First-principles data

rock-salt hafnium nitride (Fm-3m) by DFT-PBE → N(E) within ~0.4 eV of EF 0.305 states/eV per atom
CdZnO2 (P3m1), neutral O vacancy (next to 1 Cd and 3 Zn), 36-atom cell, from the pure elements by DFT-PBE → E_form 3.04 eV
Zn6P3Br2Cl (P31m) by PBE+D3(BJ) → highest zone-center phonon frequency of the computed cell 401.9 cm-1, ΔH_mix relative to Zn2PBr (P3m1) and Zn2PCl (P3m1) -0.380 meV per atom
vanadium nitride (F-43m), (110) surface plane, 4.6 Å thin film by DFT-PBEsol → N(E) within ~0.2 eV of EF 0.910 states/eV per atom
MgYAg (P-62m), (10-10) surface, 6.5 Å film by MACE-MPA-0 (machine-learned potential) → surface energy γ 0.96 J/m^2
yttrium tantalate (P2/c), (010) surface plane, 5.4 Å thin film by DFT (LDA) → mean nearest-neighbor separation 1.921 Å, film thickness t from the outermost nuclear positions 4.463 Å, shortest interatomic distance d_min 1.817 Å
rock-salt lead selenide (Fm-3m), (001) surface plane, 15.5 Å thin film by DFT-PBE → ionization potential (IP) 4.54 eV
WMoTe4 (Cm) by PET-OMat-S+D3(BJ) (machine-learned potential) → mean atomic volume 24.4 A^3/atom
V3ReS8, 2D sheet by DFT-PBE → enthalpy of formation -0.84 eV/atom
cadmium telluride, (110) surface plane, 6.8 Å thin film by HSE06@PBE → calculated minimum vertical band gap 2.277 eV; vs measured: bulk CdTe (F-43m): band gap 1.49 eV (300 K)
In2AlAs3 (P3m1), neutral Al monovacancy (V(Al)), calculated in a cell of 24 atoms by DFT-r2SCAN → average outward displacement of the defect's nearest neighbors -0.108 Å, largest host-atom relaxation distance 0.426 Å
alpha-bismuth oxide, (010) surface plane, 16.2 Å thin film by DFT-PBEsol → surface energy γ 0.38 J/m^2